DFT results

Co2(CO)8 on the (101) face of low-cristobalite SiO2 bearing 4.9 single silanol groups per nm², intact molecule, surface coverage 0.61 nm^-2 by r²SCAN+rVV10 => closest H···O hydrogen-bonding contact, surface O-H as donor 2.18 angstrom, largest change in Co–C bond distance upon adsorption -0.031 angstrom